First-principles data

compound; symmetry; system; theory; density of electronic states g(E) within roughly 0.4 eV on either side of the Fermi level [states/eV per atom]
HfMoN2; P-6m2; -; DFT-PBEsol; 0.427
Al2Cu2Pt; P3m1, No. 156; neutral Al vacancy defect (VAl) (8-fold site), 30-atom supercell; r2SCAN-L; 0.350
CoSiTi; P31m, No. 157; Rh replacing Si (RhSi) (next to 6 Co and 3 Ti), 1 out of 9; DFT-PBEsol; 0.738
C13F2Hf3Mo3Zr9; P1, No. 1; dopants close together; DFT-HSE06; 0.266